{"compound": "PtNiTa", "space_group": "C2/m, #12", "system": "superlattice, 2/2 stacking", "method": "SevenNet-l3i5 (machine-learned potential)", "shear modulus (Hill average) [GPa]": 47.47, "Young's modulus (Hill average) [GPa]": 132.8, "Poisson's ratio (Hill average)": 0.398, "longitudinal speed of sound in a polycrystal [km/s]": 4.165, "transverse speed of sound in a polycrystal [km/s]": 1.713, "elastic Debye temperature [K]": 234.7}
{"compound": "CrCu2In", "space_group": "Fm-3m", "method": "DFT (PBEsol)", "density of states within about 0.4 eV of the Fermi level [states/eV per atom]": 0.543, "spin polarisation near the Fermi level [%]": 19.60, "largest spin moment on one atom [μB]": 3.160, "magnetocrystalline anisotropy (positive for an easy axis) [meV/atom]": 0.000, "magnetocrystalline anisotropy per volume (positive for an easy axis) [MJ/m³]": 0.000, "orbital moment of the most magnetic element [μB]": -0.024}
{"compound": "A15 Mo3Ge", "method": "PET-MAD-S 1.6 (machine-learned potential)", "formation energy [eV/atom]": -0.15, "measured": "formation enthalpy -21 kJ/mol, or -0.0544 eV/atom"}
{"compound": "GaAlCo2Ge2", "space_group": "P21/c, #14", "system": "superlattice, 2/2 stacking", "method": "r2SCAN meta-GGA", "mean distance from Ga to its 10 nearest neighbours [Å]": 2.655, "mean distance from Al to its 10 nearest neighbours [Å]": 2.637}
{"compound": "Pt2RhRuFe2", "space_group": "P4mm, #99", "system": "superlattice, 2/2 stacking", "method": "PBEsol+DMFT", "largest lasting moment of a d shell in the paramagnet [μB]": 2.271, "largest instantaneous moment of a d shell [μB]": 2.660}
{"compound": "Al2SeS", "space_group": "Cmme, #67", "system": "superlattice, 2/2 stacking", "method": "TASK", "hole mass (harmonic mean over directions) [m_e]": 0.281}
{"compound": "VNbTe4", "space_group": "P-3m1, #164", "system": "superlattice, 3/3 stacking", "method": "rev-vdW-DF2", "volume [Å³/atom]": 25.6}
{"compound": "Pd2Lu2Li2SiGe", "space_group": "R3m, #160", "system": "superlattice, 1/1 stacking", "method": "HSE06 hybrid DFT", "density [g/cm³]": 8.661, "mean distance to the nearest neighbour [Å]": 2.739, "lattice constant a [Å]": 4.512, "lattice constant c [Å]": 22.09, "mean distance from Ge to its 8 nearest neighbours [Å]": 2.775, "mean distance from Si to its 8 nearest neighbours [Å]": 2.751}
{"compound": "Ni2ZrSi2", "space_group": "I4/mmm, #139", "method": "WC", "density of states within about 0.4 eV of the Fermi level [states/eV per atom]": 0.599}
{"compound": "CuPtCo", "space_group": "C2/m, #12", "method": "r2SCAN meta-GGA", "net magnetic moment [μB/atom]": 0.71}
{"compound": "Ti2PSe2", "system": "ultrathin sheet", "method": "PET-OMAD-S (machine-learned potential)", "remark": "doubtful: it includes the strain energy of another functional's geometry", "formation energy [eV/atom]": -1.19}
{"compound": "GaFeMnMo", "space_group": "F-43m, #216", "method": "RPA@PBEsol", "remark": "doubtful: it includes the strain energy of another functional's geometry", "formation energy [eV/atom]": -0.09}
{"compound": "Cd4Mg2S4TeSe", "space_group": "Cm, #8", "method": "DFT (PBEsol)", "volume [Å³/atom]": 26.1}
{"compound": "CsSbTe2", "space_group": "R3m, #160", "method": "HSE06 hybrid DFT", "remark": "doubtful", "hole mass (harmonic mean over directions) [m_e]": 1.329}
{"compound": "Rb2Pb2AsBi", "space_group": "P3m1, #156", "method": "PET-MAD-S 1.6 (machine-learned potential)", "bulk modulus [GPa]": 21}
{"compound": "AgCuCs3I", "space_group": "P4/mmm, #123", "system": "superlattice, 1/1 stacking", "method": "r2SCAN meta-GGA", "volume [Å³/atom]": 45.1}
{"compound": "CuPdHf4", "space_group": "Cmmm, #65", "method": "vdW-DF-C09", "calculated band gap [eV]": 0.00}
{"compound": "Cs2Cd2PBi", "space_group": "P4mm", "method": "DFT (PBEsol)", "density of states within about 0.4 eV of the Fermi level [states/eV per atom]": 0.098}
{"compound": "AgAu2InBi2", "space_group": "P-4m2", "method": "SCAN", "density of states within about 0.4 eV of the Fermi level [states/eV per atom]": 0.363}
{"compound": "monoclinic Cu2SiS3", "space_group": "Cc", "method": "DFT (PBEsol)", "mean distance from Cu to its 4 nearest neighbours [Å]": 2.271}
{"compound": "RhLaSr", "space_group": "Cmcm, #63", "method": "SevenNet-l3i5 (machine-learned potential)", "volume [Å³/atom]": 33.3}
{"compound": "Sc6SiGeS4", "space_group": "Pmmn, #59", "system": "superlattice, 2/2 stacking", "method": "HSE06 hybrid DFT", "volume [Å³/atom]": 18.6}
{"compound": "LaLuO3 (lanthanum lutetium oxide)", "space_group": "P2/c, #13", "system": "superlattice, 2/2 stacking", "method": "r2SCAN meta-GGA", "formation energy [eV/atom]": -3.71}
{"compound": "In4Sb", "space_group": "P-3m1, #164", "method": "vdW-DF3-opt2", "remark": "doubtful: differences from other cells or methods may come from unequal k-meshes, smearings or other settings", "density of states within about 0.4 eV of the Fermi level [states/eV per atom]": 0.464}